DFT results

rev-vdW-DF2 gives the reaction Me-amd* + HI* → HMe-amd* + I* on Ir(111) (HMe-amd: N,N'-dimethylacetamidine, Me-amd: N,N'-dimethylacetamidinate) (remark: not checked against measurements) a surface reaction energy ΔE, each adsorbate in its own cell of -1.65 eV.